Task: estimate the r2SCAN result for a Bi_Te center (next to 1 Cd and 3 Hg) in HgCd2STe2 (space group #156) (1 in 8) (remark: doubtful: the moment doesn't fit the electron count, so bands are partly filled on this k-mesh).
Answer: net spin magnetization integrated over the cell 0.666 Bohr magnetons and largest local spin magnetic moment μ_spin 0.162 Bohr magnetons

Task: estimate the PBE result for a slab cut parallel to the (110) plane of Zr2PtCu (about 9 Å thick, with Au for the outermost Cu).
Answer: workfunction 3.75 eV